DFT results

* β-InSe [P63/mmc], sheet, 3 layers: HSE06@PBE ionization energy 5.86 eV
* Ru, (001) surface slab, about 10 Å thick, with Co for the outermost Ru: DFT (LDA) net magnetic moment 0.49 μB/atom
* TiAuAg2(110) slab [P4/mmm, tetragonal], 7.1 Å film: DFT-PBEsol surface energy 1.22 J/m2
* Hf5S9Se [P3m1, trigonal], neutral Se-on-S antisite defect (SeS) (site 9 of 9), 45-atom cell: PBE+D3(BJ) theoretical widest gap near the Fermi level 0.421 eV, theoretical gap between filled and empty levels 0.421 eV